First-principles data

[r²SCAN + spin-orbit coupling] HfBa₄O₆ in R3̄c: r2SCAN gap with the coupling = 3.51 eV
[r²SCAN+rVV10] C11H15N3O2 in C2/c: nearest neighbours (C–H) = 1.09 Å, nearest neighbours (C–O) = 1.22 Å, nearest neighbours (C–N) = 1.33 Å, nearest neighbours (C–C) = 1.39 Å
[r2SCAN] Ta₄PbO₁₁ in R32: nearest neighbours (Ta–O) = 1.96 Å, nearest neighbours (Pb–O) = 2.48 Å
[r2SCAN] Zn₁₂La in I4/mmm: states at the Fermi level per eV per atom of its element (La 5d) = 0.57, states at the Fermi level per eV per atom of its element (La 4f) = 0.083, states at the Fermi level per eV per atom of its element (Zn 3d) = 0.005
[r2SCAN] CsH2F3 in P212121: hole mass (along a) = 29 m_e, hole mass (along c) = 33 m_e
[r2SCAN] Sn₂Au₄Y₃Si₂ in Immm: states at Fermi level with spin-orbit coupling = 0.27 per eV per atom
[r²SCAN+rVV10] C28H28Cl2Sn2 in P-1: bulk modulus = 10 GPa
[r2SCAN] Hf2MoZn2 in Cmmm: mean Bader charge (Hf) = 1.26 e, mean Bader charge (Mo) = -1.01 e, mean Bader charge (Zn) = -0.75 e
[r2SCAN] Y₄GeAs₂ in I4̄2d: mean spins with what they induce (Y) = 0.47 μB
[r2SCAN] CoV₇ in I4/mmm: site moments (Co) = 1.04 μB
[r2SCAN] Hf4RhCu in P4/mmm: reflectance (450 nm) = 52 %, reflectance (550 nm) = 53 %, reflectance (633 nm) = 52 %, reflectance (650 nm) = 51 %
[r2SCAN] TbPS in Pnma: energy of formation = -1.83 eV/atom
[r2SCAN] PuAgAc₂O₈ in P1̄: electrons per atom (filled shells, Pu 6d) = 1.5, band centre from the valence band top (filled shells, Pu 6d) = -3.71 eV, electrons per atom (filled shells, Pu 5f) = 4.8, band centre from the valence band top (filled shells, Pu 5f) = -1.98 eV, electrons per atom (filled shells, O 2p) = 4.6, band centre from the valence band top (filled shells, O 2p) = -2.12 eV
[r2SCAN] In₃Cr₂Ti₄C₃ in C2/c: mean Bader charge (Ti) = 1.50 e, mean Bader charge (Cr) = 0.89 e, mean Bader charge (In) = -0.65 e, mean Bader charge (C) = -1.94 e
[r²SCAN+rVV10] La₅Se₅S in C2/m: electrons per atom (filled shells, La 5d) = 2.0, electrons per atom (filled shells, La 4f) = 0.2, band centre from the Fermi level (filled shells, La 4f) = -2.74 eV, electrons per atom (filled shells, Se 4p) = 4.5, band centre from the Fermi level (filled shells, Se 4p) = -3.74 eV, electrons per atom (filled shells, S 3p) = 4.5
[r2SCAN] SnLi₂P₂O₇ in P1̄: distance to the next valence band = 0.05 eV